Computed values

r2SCAN+rVV10 run on bare W(110) surface, H2O adsorbed on a full inhibitor layer of (dimethylamino)trimethylsilane (bound by SiMe3(NMe2) → SiC5H14N* + ½ H2; 2.0 per nm²), 1.48 nm² cell (remark: this method missed its lab check on layers' densities and losses) finished: molecular adsorption energy (negative if bound) = -0.33 eV
HSE06-D3(BJ)//r2SCAN+rVV10 run on α-cristobalite SiO2(101) with 4.9 Q³ silanols per nm², butanethiol adsorbed, 1.63 nm² cell (remark: not checked against measurements) finished: molecular adsorption energy (negative if bound) = -0.77 eV
HSE06-D3(BJ)//r2SCAN+rVV10 run on amorphous HfO2 with 6.7 OH/nm², 3-hexyne adsorbed, 1.19 nm² cell (remark: not checked against measurements; one patch of a glass that a learned potential made) finished: molecular adsorption energy (negative if bound) = -1.05 eV
r2SCAN+rVV10 run on clean TiN (100) facet, MoO2Cl2 adsorbed on a full inhibitor layer of 1-hexyne (bound by BuCCH → C6H9* + ½ H2; 5.6 per nm²), less one molecule per cell,, 1.78 nm² cell (remark: not checked against measurements; it binds more strongly between the inhibitors) finished: molecular adsorption energy (negative if bound) = -0.69 eV
r2SCAN+rVV10 run on amorphous Al2O3 with 7.2 OH per nm², Mo(CO)6 adsorbed on a full inhibitor layer of aniline (bound by aniline + OH* → C6H6N* + H2O; 4.5 per nm²), 1.11 nm² cell (remark: not checked against measurements; one patch of a glass that a learned potential made; the slab has a lower form) finished: molecular adsorption energy (negative if bound) = -0.35 eV
rev-vdW-DF2//r2SCAN+rVV10 run on bare Mo(110), 1-hexyne adsorbed, 1.12 nm² cell (remark: this method missed its lab check on desorption) finished: molecular adsorption energy (negative if bound) = -4.26 eV
rev-vdW-DF2//r2SCAN+rVV10 run on bare Ru(0001) surface, bis(ethylcyclopentadienyl)ruthenium adsorbed on a full inhibitor layer of methanesulfonic acid (bound by MeSO3H → CH3SO3* + ½ H2; 5.7 per nm²), less one molecule per cell,, 1.57 nm² cell (remark: not checked against measurements) finished: molecular adsorption energy (negative if bound) = -0.71 eV
optB88-vdW//r2SCAN+rVV10 run on amorphous Si3N4 surface with 4.3 NH2 nm⁻² and 4.3 NH nm⁻², dicarbonyl(methylcyclopentadienyl)(nitrosyl)molybdenum adsorbed on a full inhibitor layer of acetylacetone (enol) (bound by Hacac + NH2* → C5H7O2* + NH3; 3.4 per nm²), less one molecule per cell,, 1.16 nm² cell (remark: not checked against measurements; one patch of a glass that a learned potential made; the slab has a lower form) finished: molecular adsorption energy (negative if bound) = -1.03 eV
optB88-vdW//r2SCAN+rVV10 run on hydroxylated monoclinic ZrO2(-111), with 4.5 bridging OH per nm², HfCl4 adsorbed on a full inhibitor layer of butanal (bound by butanal + H* → C4H9O*; 3.0 per nm²), 1.33 nm² cell (remark: not checked against measurements) finished: molecular adsorption energy (negative if bound) = -1.40 eV
r2SCAN+rVV10 run on bare Cu(111) surface, tris(dimethylamino)(methyl)silane adsorbed, 0.88 nm² cell finished: molecular adsorption energy (negative if bound) = -1.00 eV